With r2SCAN, we obtain for cubic In3SnO6 (space group Ia-3) a calculated density of 6.93 g/cm³, an atomization energy per atom of 4.48 eV per atom and a D(EF) of 0.081 per eV per atom.
Calculations on cubic Ba6PbO8 (space group Fm-3m) with r2SCAN yield a calculated density of 6.01 g/cm³, a formation energy with respect to competing phases of 53 meV/atom and an atomization energy per atom of 4.97 eV per atom.
With PBEsol, we obtain for HfTiCuGa2Al3 (space group Pmm2) a calculated density of 6.93 g/cm³, a formation energy with respect to competing phases of 4 meV/atom and a D(EF) of 0.30 per eV per atom.
Calculations on monoclinic K8Al2O7 (space group P21/c) with r2SCAN yield a calculated density of 2.66 g/cm³, a formation energy with respect to competing phases of 36 meV/atom and an atomization energy per atom of 3.96 eV per atom.
With r2SCAN, we obtain for orthorhombic La3BiS6 (space group Pmn21) a calculated density of 5.44 g/cm³, a formation energy with respect to competing phases of 15 meV/atom and an atomization energy per atom of 5.16 eV per atom.
With r2SCAN, we obtain for orthorhombic In2AlN3 (space group Cmc21) a calculated density of 6.08 g/cm³, a formation energy with respect to competing phases of 12 meV/atom and an atomization energy per atom of 4.39 eV per atom.
With r2SCAN+rVV10, we obtain for Mg2HgZnTe4 (space group I-4) a calculated density of 5.30 g/cm³, a formation energy with respect to competing phases of 16 meV/atom and an atomization energy per atom of 2.68 eV per atom.
Calculations on orthorhombic Cu2Be13Te14 (space group P2221) with r2SCAN+rVV10 yield a calculated density of 5.29 g/cm³, a formation energy with respect to competing phases of 28 meV/atom and an atomization energy per atom of 3.63 eV per atom.
Calculations on Mg2ZnS3 (space group Cmc21) with r2SCAN yield a calculated density of 2.69 g/cm³, a formation energy with respect to competing phases of 24 meV/atom and an atomization energy per atom of 3.71 eV per atom.
With r2SCAN, we obtain for ScCuAl4 (space group I4/mmm) a calculated density of 3.81 g/cm³, a formation energy with respect to competing phases of 27 meV/atom and a D(EF) of 0.22 per eV per atom.
With r2SCAN+rVV10, we obtain for orthorhombic K2Hg2CdS4 (space group Pbcn) a calculated density of 5.10 g/cm³, a formation energy with respect to competing phases of -16 meV/atom and an atomization energy per atom of 2.71 eV per atom.
With r2SCAN, we obtain for rhombohedral Tc3N2 (space group R-3m) a calculated density of 10.17 g/cm³, a formation energy with respect to competing phases of 58 meV/atom, an atomization energy per atom of 5.80 eV per atom and a D(EF) of 0.49 per eV per atom.
Calculations on tetragonal Sr21La6O26 (space group I4/mmm) with r2SCAN yield a calculated density of 5.51 g/cm³, a formation energy with respect to competing phases of 76 meV/atom, an atomization energy per atom of 5.43 eV per atom and a D(EF) of 0.20 per eV per atom.
With r2SCAN, we obtain for monoclinic Mo3O6F2 (space group P2/m) a calculated density of 4.66 g/cm³, a formation energy with respect to competing phases of 101 meV/atom, an atomization energy per atom of 5.42 eV per atom and a D(EF) of 0.18 per eV per atom.
Calculations on TiAg2 (space group P6/mmm) with optB86b-vdW yield a calculated density of 8.67 g/cm³, a formation energy with respect to competing phases of 113 meV/atom and a D(EF) of 0.84 per eV per atom.
With r2SCAN+rVV10, we obtain for cubic Ba2HgSbO6 (space group Fm-3m) a calculated density of 7.82 g/cm³, a formation energy with respect to competing phases of 59 meV/atom, an atomization energy per atom of 4.48 eV per atom and a D(EF) of 0.26 per eV per atom.
With r2SCAN, we obtain for SmIn2Ga3O9 (space group P63cm) a calculated density of 6.81 g/cm³ and a formation energy with respect to competing phases of 56 meV/atom.
With r2SCAN+rVV10, we obtain for trigonal Ag2TiS3 (space group P31m) a calculated density of 5.08 g/cm³, a formation energy with respect to competing phases of 41 meV/atom and an atomization energy per atom of 4.18 eV per atom.
With r2SCAN, we obtain for tetragonal MgZnTiGeN4 (space group I-4) a calculated density of 4.65 g/cm³, a formation energy with respect to competing phases of 84 meV/atom and an atomization energy per atom of 4.73 eV per atom.
With r2SCAN, we obtain for rhombohedral Sc2AsTe (space group R-3m) a calculated density of 5.31 g/cm³, a formation energy with respect to competing phases of 13 meV/atom, an atomization energy per atom of 4.83 eV per atom and a D(EF) of 0.52 per eV per atom.
With r2SCAN, we obtain for monoclinic Ni4VO4(PO4)F2 (space group P21/c) a calculated density of 4.55 g/cm³, a formation energy with respect to competing phases of 46 meV/atom and an atomization energy per atom of 5.15 eV per atom.
With r2SCAN, we obtain for NiPd3O8 (space group P4332) a calculated density of 5.71 g/cm³, a formation energy with respect to competing phases of 28 meV/atom and an atomization energy per atom of 3.84 eV per atom.
With r2SCAN, we obtain for rhombohedral CdGe6Si2S (space group R3m) a calculated density of 4.66 g/cm³ and an atomization energy per atom of 3.78 eV per atom.
With r2SCAN, we obtain for triclinic Zn11SiSb9As (space group P1) a calculated density of 6.22 g/cm³, a formation energy with respect to competing phases of 49 meV/atom and an atomization energy per atom of 2.16 eV per atom.